DFT results

Crystal; Symmetry; System; Method; Remark; Result
Zr2Ni7; C2/m, #12; relaxed using the r2SCAN functional, a the shortest axis and b the longest; r²SCAN + SOC + Boltzmann transport with a constant relaxation time; the same calculation in r2SCAN missed its lab check on Hall coefficients for a constant mean free path; orientation-averaged normal Hall coefficient at 295 K (low field, negative for n-type conduction) 2.38 ×10⁻¹⁰ m³/C
Ni2Ga3; P-3m1, #164; DFT-r2SCAN optimised crystal structure; HSE06 + Boltzmann transport with a constant mean free path; the same calculation in r2SCAN missed its lab check; "ordinary Hall coefficient R0 at 295 K in a weak field parallel to a (negative for electron-like carriers) 1.40 ×10⁻¹⁰ m³/C; low-field ordinary Hall coefficient RH at 295 K for B ∥ c 2.70 ×10⁻¹⁰ m³/C; orientation-averaged normal Hall coefficient at 295 K (low field, negative for n-type conduction) 1.83 ×10⁻¹⁰ m³/C"
Ca5Pt2; C2/c, #15; crystal structure from r²SCAN, cell edges b, c, a in order of increasing length; LAK + Boltzmann transport with a constant mean free path; the same calculation in r2SCAN missed its lab check; orientation-averaged normal Hall coefficient at 295 K (low field, negative for n-type conduction) -3.67 ×10⁻¹⁰ m³/C
Ba2Cu3P4; Ibam; r2SCAN structure, axes c < a < b; HSE06 + Boltzmann transport with a constant relaxation time; the same calculation in r2SCAN missed its lab check on Hall coefficients for a constant mean free path; "ordinary Hall coefficient R0 at 295 K in a weak field parallel to a (negative for electron-like carriers) 8.04 ×10⁻¹⁰ m³/C; low-field ordinary Hall constant at 295 K for a field applied along the b direction (positive if hole-like) 10.8 ×10⁻¹⁰ m³/C; low-field ordinary Hall coefficient RH at 295 K for B ∥ c 10.9 ×10⁻¹⁰ m³/C; orientation-averaged normal Hall coefficient at 295 K (low field, negative for n-type conduction) 9.94 ×10⁻¹⁰ m³/C"
La4C5Cl2; C2/m, #12; crystal structure from r²SCAN, cell edges b, c, a in order of increasing length; r²SCAN + Boltzmann transport with a constant relaxation time; this method missed its lab check on Hall coefficients for a constant mean free path; orientation-averaged normal Hall coefficient at 295 K (low field, negative for n-type conduction) -8.17 ×10⁻¹⁰ m³/C
LaNiIn4; Cmcm, #63; relaxed using the r2SCAN functional, a the shortest axis and b the longest; LAK + Boltzmann transport with a constant mean free path; "the same calculation in r2SCAN missed its lab check; a component's sign depends on the scattering that is assumed"; "ordinary Hall coefficient R0 at 295 K in a weak field parallel to a (negative for electron-like carriers) -0.417 ×10⁻¹⁰ m³/C; low-field ordinary Hall constant at 295 K for a field applied along the b direction (positive if hole-like) 3.50 ×10⁻¹⁰ m³/C; low-field ordinary Hall coefficient RH at 295 K for B ∥ c 4.81 ×10⁻¹⁰ m³/C; orientation-averaged normal Hall coefficient at 295 K (low field, negative for n-type conduction) 2.63 ×10⁻¹⁰ m³/C"
CrSi2-type HfSn2; -; DFT-r2SCAN optimised crystal structure; LAK + Boltzmann transport with a constant relaxation time; "the same calculation in r2SCAN missed its lab check on Hall coefficients for a constant mean free path; the mean Hall coefficient's sign depends on the scattering that is assumed"; "ordinary Hall coefficient R0 at 295 K in a weak field parallel to a (negative for electron-like carriers) -1.62 ×10⁻¹⁰ m³/C; low-field ordinary Hall coefficient RH at 295 K for B ∥ c -0.674 ×10⁻¹⁰ m³/C; orientation-averaged normal Hall coefficient at 295 K (low field, negative for n-type conduction) -1.31 ×10⁻¹⁰ m³/C"
LaTe3; Cmcm, #63; relaxed using the r2SCAN functional, a the shortest axis and b the longest; PBEsol + Boltzmann transport with a constant mean free path; "the same calculation in r2SCAN missed its lab check; without dispersion, so weakly bound layers or chains may lie too far apart; may not be converged; so anisotropic that a polycrystal's value can lie far from the mean; numerically unsure, as it hardly conducts in one direction"; "ordinary Hall coefficient R0 at 295 K in a weak field parallel to a (negative for electron-like carriers) -2.47 ×10⁻¹⁰ m³/C; low-field ordinary Hall constant at 295 K for a field applied along the b direction (positive if hole-like) 0.023 ×10⁻¹⁰ m³/C; low-field ordinary Hall coefficient RH at 295 K for B ∥ c -5.44 ×10⁻¹⁰ m³/C; orientation-averaged normal Hall coefficient at 295 K (low field, negative for n-type conduction) -2.63 ×10⁻¹⁰ m³/C"
HfMoGe; Pnma, #62; crystal structure from r2SCAN, cell edges b, a, c in order of increasing length; r²SCAN + SOC + Boltzmann transport with a constant relaxation time; "the same calculation in r2SCAN missed its lab check on Hall coefficients for a constant mean free path; a component's sign depends on the scattering that is assumed"; "ordinary Hall coefficient R0 at 295 K in a weak field parallel to a (negative for electron-like carriers) -2.06 ×10⁻¹⁰ m³/C; low-field ordinary Hall constant at 295 K for a field applied along the b direction (positive if hole-like) -8.96 ×10⁻¹⁰ m³/C; low-field ordinary Hall coefficient RH at 295 K for B ∥ c 1.22 ×10⁻¹⁰ m³/C; orientation-averaged normal Hall coefficient at 295 K (low field, negative for n-type conduction) -3.27 ×10⁻¹⁰ m³/C"
SrMgIn3; I-4m2; r2SCAN structure; r²SCAN + Boltzmann transport with a constant mean free path; "this method missed its lab check; the bands' parts of the mean Hall coefficient nearly cancel, so unequal scattering could change even its sign; so anisotropic that a polycrystal's value can lie far from the mean"; "ordinary Hall coefficient R0 at 295 K in a weak field parallel to a (negative for electron-like carriers) 0.258 ×10⁻¹⁰ m³/C; low-field ordinary Hall coefficient RH at 295 K for B ∥ c -0.465 ×10⁻¹⁰ m³/C; orientation-averaged normal Hall coefficient at 295 K (low field, negative for n-type conduction) 0.017 ×10⁻¹⁰ m³/C"
Ti2Ni2In; P4_2/mnm, #136; DFT-r2SCAN optimised crystal structure; HSE06 + Boltzmann transport with a constant mean free path; "the same calculation in r2SCAN missed its lab check; so anisotropic that a polycrystal's value can lie far from the mean"; "ordinary Hall coefficient R0 at 295 K in a weak field parallel to a (negative for electron-like carriers) 4.57 ×10⁻¹⁰ m³/C; low-field ordinary Hall coefficient RH at 295 K for B ∥ c 8.80 ×10⁻¹⁰ m³/C; orientation-averaged normal Hall coefficient at 295 K (low field, negative for n-type conduction) 5.98 ×10⁻¹⁰ m³/C"
La2Ni2I; P-6m2, #187; DFT-r2SCAN optimised crystal structure; r²SCAN + SOC + Boltzmann transport with a constant relaxation time; "the same calculation in r2SCAN missed its lab check on Hall coefficients for a constant mean free path; without dispersion, so weakly bound layers or chains may lie too far apart; the mean Hall coefficient's sign depends on the scattering that is assumed; so anisotropic that a polycrystal's value can lie far from the mean"; "ordinary Hall coefficient R0 at 295 K in a weak field parallel to a (negative for electron-like carriers) -2.63 ×10⁻¹⁰ m³/C; low-field ordinary Hall coefficient RH at 295 K for B ∥ c 6.11 ×10⁻¹⁰ m³/C; orientation-averaged normal Hall coefficient at 295 K (low field, negative for n-type conduction) 0.285 ×10⁻¹⁰ m³/C"